DFT results

intermetallic CaZnSn [F-43m, No. 216], (110) surface plane, 11.7 Å film; optB88-vdW; density of electronic states g(E) within roughly 0.2 eV on either side of the Fermi level: 0.181 states/eV per atom
intermetallic TiTa₃ [P4/mmm, No. 123]; r2SCAN; density of electronic states g(E) within roughly 0.4 eV on either side of the Fermi level: 1.449 states/eV per atom